DFT results

Q: What does G0W0 with the Wannier-Mott model (from r2SCAN) give for wurtzite MgTe (remark: with the binding by the Wannier-Mott model)?
A: The theoretical G0W0+BSE optical gap is 4.06 eV and the lowest direct exciton energy (G0W0+BSE) is 4.06 eV.
As measured, it has a band gap of 3.49 eV (β, wurtzite, direct).